DFT results

monoclinic RuYF6 (C2/m, #12) by DFT (r2SCAN) -> formation energy per atom -3.09 eV atom⁻¹
hexagonal PdCaTe (P6_3/mmc, #194) by DFT (r2SCAN) -> formation energy per atom -1.21 eV atom⁻¹
tetragonal GaPt4Ca2Ge3 (P-4m2, #115) by DFT (r2SCAN) -> formation energy per atom -0.87 eV atom⁻¹
tetragonal Zn2Ag6Ba (P4/mmm, #123) by DFT (r2SCAN) -> formation energy per atom -0.09 eV atom⁻¹
tetragonal Ir3RhLa2Ge4 (P-4m2, #115) by DFT (r2SCAN) -> formation energy per atom -0.90 eV atom⁻¹
triclinic C17H22O5S (P1, #1) by r2SCAN+rVV10 -> formation energy per atom -0.26 eV atom⁻¹
tetragonal Th2CdN2Se2 (P4_2/nmc, #137) by DFT (r2SCAN) -> formation energy per atom -1.77 eV atom⁻¹
tetragonal AgBa2NaO4 (P4/mmm, #123) by DFT (r2SCAN) -> formation energy per atom -1.87 eV atom⁻¹
rhombohedral PbCd3C4O12 (R32, #155) by DFT (r2SCAN) -> formation energy per atom -1.48 eV atom⁻¹
hexagonal Rh3Zr3Mg2 (P6_3/mcm, #193) by DFT (r2SCAN) -> formation energy per atom -0.64 eV atom⁻¹
InIrSe3 (C2/m) by DFT (r2SCAN) -> formation energy per atom -0.49 eV atom⁻¹
orthorhombic Co2TiScSb2 (Pmn2_1, #31) by DFT (r2SCAN) -> formation energy per atom -0.62 eV atom⁻¹